DFT (PBEsol) gives the (001) surface of Hg3ZrSe2Br6 [P21/c] (13.5 Å film) a calculated min. direct gap of 1.543 eV.
hybrid DFT (HSE06) predicts that a (010)-oriented surface of LaYSc<sub>2</sub>O<sub>6</sub> [Pmn2<sub>1</sub>] (slab thickness = 11.5 Å) has a calculated min. direct gap of 4.804 eV.
HSE06+D3 predicts that a two-dimensional (2D) nanosheet of SiTe [C2] (thickness of 2 layers) has a calculated min. direct gap of 1.171 eV.
HISS predicts that a (010)-oriented surface of Cu<sub>2</sub>GeS<sub>2</sub>Se [Imm2] (slab thickness = 16.8 Å) has a calculated min. direct gap of 1.181 eV.